| compound | space group | system | functional | remark | result |
|---|---|---|---|---|---|
| MgO | - | Sc incorporated on the Mg sublattice neighboring Sc incorporated on the Mg sublattice, most favourable atomic arrangement for each defect charge | DD-r2SCAN | the supercell may bias an open shell's anisotropy; not checked against measurements | slope of the formation energy with tensile biaxial strain in the (001) plane (charge +1, Fermi level at the valence band top, minimum over orientations) -169 meV/%; slope of the formation energy with tensile biaxial strain in the (001) plane (charge +1, Fermi level at the valence band top, maximum over orientations) -152 meV/%; slope of the formation energy with tensile strain under uniaxial stress along [110] (charge +1, Fermi level at the valence band top, minimum over orientations) -110 meV/%; slope of the formation energy with tensile strain under uniaxial stress along [110] (charge +1, Fermi level at the valence band top, maximum over orientations) -49 meV/% |
| beta-Si3N4 | - | Pd incorporated on the Si sublattice, charge -1, spin 3/2, about Cs symmetry, nucleus: N with 3 Si at 1.75 Å, 2.94 Å from the atom with the most spin | DD-PBE0 on HSE06 geometries | the ground state is unsure | isotropic ¹⁴N hyperfine coupling a 2.06 MHz; axial ¹⁴N hyperfine coupling b (A∥ = a + 2b) 0.78 MHz; quadrupole coupling eQVzz/h of ¹⁴N -2.16 MHz; net spin on the atom (in its Voronoi cell) 0.039 electrons |
| a-In–Ga–Zn–O with cation ratio In:Ga:Zn = 1:1:4 | - | Zn atom (bonded to 4 O; 2.29 Å from the defect) at an O vacancy (charge +2; the missing O was bonded to 1 Ga and 3 Zn; nearest metals Ga at 1.8 Å, Zn at 2.0 Å, Zn at 2.3 Å, Zn at 2.5 Å and Ga at 2.9 Å) | LAK on r2SCAN geometries | such values missed their lab check; a learned potential made the glass | quadrupole coupling C_Q of ⁶⁷Zn 29.4 MHz |
| reaction Rh(cod)(Cp)* → Rh(cyclo[CCH2CH2CHCHCH2CH2CH])(Cp)* + H* on Rh(211) precovered with 11.2 H per nm² | - | 1.78 nm² cell, cod: 1,5-cyclooctadiene | harmonic transition-state theory on RPBE//rev-vdW-DF2 | the barrier may be too high, as the path starts above the reactants' lowest state; may be too fast, as any rise to the separated fragments isn't counted | log10 of the reaction probability per collision from the gas (300 °C, if the layer doesn't block it) -26.1 |
| monoclinic HfO2 | P2_1/c | N incorporated on the O sublattice neighboring interstitial Cu, charge -1, spin 1/2, on the O site with 4 Hf at a mean 2.20 Å, about C1 symmetry, nucleus: O with 4 Hf at 2.06 to 2.34 Å and 1 Cu at 2.24 Å, 2.24 Å from the atom with the most spin | PBEsol on HSE06 geometries | this charge is never the stable one | isotropic ¹⁷O hyperfine coupling a -39.4 MHz; axial ¹⁷O hyperfine coupling b (A∥ = a + 2b) -9.62 MHz; quadrupole coupling eQVzz/h of ¹⁷O 1.23 MHz; net spin on the atom (in its Voronoi cell) 0.072 electrons |
| AlN | - | Ga incorporated on the Al sublattice neighboring a vacancy on the Al sublattice, charge -1, spin 1, about C1 symmetry, nucleus: N with 3 Al at 1.87 to 1.89 Å, with the most spin | hybrid DFT (HSE06) | - | net p spin on the atom (in its PAW sphere) 0.510 electrons |
| freestanding (001)-oriented Hf0.5Zr0.5O2 thin film 7 cation layers thick, cut from the ferroelectric orthorhombic Pca2_1 phase | - | polar c axis, alternating Hf/Zr layers, bare surfaces named for the polarization before relaxation | r2SCAN+rVV10 | not checked against measurements; the film left that phase as it relaxed, and what it became depends on the search | excess stress per face along the cell's 5.04 Å edge (positive if tensile) 0.50 N/m; excess stress per face perpendicular to the cell's 5.04 Å edge (positive if tensile) 4.58 N/m; magnitude of the shear excess stress per face along the cell's 5.04 Å edge 0.21 N/m |
| a-In-Ga-O (cation ratio In:Ga = 3:1) | - | Ga atom (bonded to 4 O; 2.92 Å from the defect) at interstitial H (charge -1; as H on metal; nearest metals In at 1.8 Å, In at 2.0 Å, Ga at 2.9 Å, In at 3.1 Å and In at 3.3 Å) | DFT (r2SCAN) | not checked against measurements; a learned potential made the glass; usually not the lowest form at this charge; without the cell's charged background, about 0.2 eV higher per unit of positive charge; with the core hole its sign may differ | initial-state Ga 1s binding-energy shift (relative to its element's mean in the defect-free film) -0.35 eV; initial-state Ga 1s binding-energy shift (relative to the same atom without the defect) -0.27 eV |
| gaseous Cu(PH3) | - | name: (phosphine)copper | binary-encounter-Bethe (BEB) theory on G0W0 levels//ωB97X-D3(BJ) | not checked against measurements | peak total electron-impact ionization cross section 9.88 Å²; electron energy at the peak of the ionization cross section 68 eV |
| SiH2(NHtBu)2 adsorbed on fluorinated bixbyite In2O3(111), with 3.4 bridging F per nm² | - | coverage 0.56 per nm², reacted: split into SiC8H21N2 (on In and O) and H (on O), 1 Si-H bond opened | RPBE-D3//r2SCAN+rVV10 | not checked against measurements; electrons probably enter the slab's conduction band, so it's sensitive to the cell and method; other products may be lower | reactive adsorption energy from the gas (negative if exothermic) -2.42 eV |
| TaN | Fm-3m | free-standing (110) nanofilm (thickness 0.78 nm), 5-layer slab | DFT (r2SCAN) | not checked against measurements; magnetic here, unlike the bulk, perhaps spuriously | excess energy over the bulk crystal (0 K) 0.326 eV/atom; excess energy per nominal surface area (0 K) 1.91 J/m² |
| AlH(CH3)2* → AlH(CH3)* + CH3* over Al3Sc(111) terminated by Al and Sc, I precoverage 5.2 nm⁻² | - | slab cell with a surface area of 1.16 nm² | rev-vdW-DF2 | this method missed its lab check on clean surfaces' barriers; only an estimate, as no saddle converged; it binds differently on the clean surface | energy of the transition state less that on the clean surface, both relative to the gas 0.84 eV |
| Si0.5Ge0.5(100)-(2×1) with its dimer atoms each bearing one F | - | etch step H(g) → H (on its neighbour Si), with the surface's Ge-Si parted (the first reaction of H• near the Ge-Si back bond of (*Si)2GeF2; once the site has reacted with 1 F2), near the site: one Si atom starts bonded to Si at 2.35, Ge at 2.39, Ge at 2.39, Ge at 2.40 Å, 1.22 nm² cell | r2SCAN+rVV10 | one random arrangement of the alloy | zero-point correction to the reaction energy (from the separated reactants to the product) 0.18 eV |
| unsupported (-111) nanosheet comprising 6 cationic layers of m-Hf0.5Zr0.5O2 (P21/c) | - | Hf and Zr in alternate planes, with 2 H2O taken up on each face, doped with 1 Ti for Hf per 44 Å² cell, dopants in the second cation layer at the face with the higher vacuum level before doping | r2SCAN on r2SCAN+rVV10 geometries | not checked against measurements | solution energy (taking up rutile TiO2 and giving off monoclinic HfO2) 0.347 eV per Ti |
| CH3 adsorbed on Ru(10-15) precovered with 1.8 acac per nm² | - | 1.69 nm² cell, acac: acetylacetonate | rev-vdW-DF2 | this method missed its lab check on clean surfaces | adsorption energy (negative if bound) -2.73 eV |
| the reaction H2* → 2 H* on Al/Rh-terminated RhAl(110) precovered with 15.8 Al per nm² | - | 1.01 nm² cell | harmonic transition-state theory on r2SCAN+rVV10//rev-vdW-DF2 | the same calculation in rev-vdW-DF2 missed its lab check on clean surfaces' barriers; the surface itself rearranges | log10 of the forward rate constant in s⁻¹ (200 °C) 0.6; log10 of the forward rate constant in s⁻¹ (300 °C) 2.1; log10 of the forward rate constant in s⁻¹ (400 °C) 3.2; log10 of the backward rate constant in s⁻¹ (300 °C, per site at unit coverages) 5.3; log10 of the reaction probability per collision from the gas (300 °C) -9.4 |
| α-cristobalite SiO2(101) with 4.9 single silanols per nm² | - | band of the Si-O stretch of OH bonded to Hf and Si (one mode per cell) at the reacting site before the step O-HfCl3* + H2 → O-HfHCl2* + HCl (earlier: HfCl4 binds at O-H and loses Cl as HCl), 1.6 nm² cell | rev-vdW-DF2 | not checked against measurements; less sure, as it couples to atoms that were held | infrared intensity (per cell, field normal to the surface) 37 km/mol |
| MoO2(acac)2* to MoO(acac)2* + O* conversion on the (110) surface of molybdenum precovered with 14.3 zinc atoms per nm² | - | 1.75 nm² cell, acac: acetylacetonate | RPBE//rev-vdW-DF2 | the reactant is unbound in this method, so this means little | activation barrier from the adsorbed reactant 2.10 eV |
| Ta2C | P-3m1 | interstitial F, p(HF) = p(H2) = 1 bar, assuming no compound formation | PBEsol on rescaled r2SCAN geometries | not checked against measurements | log10 of the solubility in F atoms per host atom (100 °C) -31.3; log10 of the solubility in F atoms per host atom (400 °C) -19.7; log10 of the solubility in F atoms per host atom (800 °C) -14.3 |
| corundum (Al2O3) | - | Ta incorporated on the Al sublattice, charge -3, spin 1/2, about C1 symmetry, nucleus: Al with 6 O at 1.72 to 2.02 Å, 3.5 Å from the atom with the most spin | PBEsol on HSE06 geometries | this charge is never the stable one | quadrupole coupling eQVzz/h of ²⁷Al -10.0 MHz; net spin on the atom (in its Voronoi cell) 0.002 electrons |
| 4H-SiC | P63mc | Si on C's site next to Si on C's site, 4H polytype, charge +1, Cs symmetry, local vibrational mode: the 3rd highest of 3, in a phonon gap | PBEsol at r2SCAN's lattice | its lab check passed, but had no case like this | harmonic wavenumber 629 cm-1 |
| GaN | - | B incorporated on the Ga sublattice neighboring Mn incorporated on the Ga sublattice, +1 charge state, S = 3/2, symmetry close to C1 | hybrid DFT (HSE06) | - | net spin on all the B atoms 0.02 electrons; net spin on all the Ga atoms 0.09 electrons; net spin on all the Mn atoms 3.17 electrons; net spin on all the N atoms -0.27 electrons |
| amorphous Ga2O3 | - | Ga atom (bonded to 5 O; to 4 O without the defect; 3.83 Å from the defect) at interstitial H (charge -1; as a hydroxyl; nearest metals Ga at 2.4 Å, Ga at 2.5 Å, Ga at 2.7 Å, Ga at 2.7 Å and Ga at 2.8 Å) | DFT (r2SCAN) | such values missed their lab check; a learned potential made the glass; metals trap two of the electrons | quadrupole coupling C_Q of ⁷¹Ga -18.6 MHz; field-gradient asymmetry η 0.80 |
| amorphous Ga-Zn oxide (Ga:Zn = 1:5) | - | H atom (neighbours Zn at 1.64 Å (which has 2 O), Zn at 2.25 Å (4 O); nearest O at 2.83 and 2.85 Å) at an O vacancy holding one H (charge 0; as H on metal; the missing O was bonded to 4 Zn; nearest metals Zn at 1.9 Å, Zn at 2.0 Å, Zn at 2.1 Å, Zn at 2.4 Å and Zn at 3.6 Å) | DFT (r2SCAN) | a learned potential made the glass; this form is never the stable one in HSE06 | net s spin on the atom (in its PAW sphere) 0.021 electrons |